Simulation summary

## Ta$_{5}$N$_{6}$ [P6$_{3}$/mcm], Zr interstitial migration
r2SCAN meta-GGA results
remark: not checked against measurements; the ideal crystal is unstable in this method
energy of the true interstitial relative to the lowest-energy configuration, in which it occupies a host site: 0.24 eV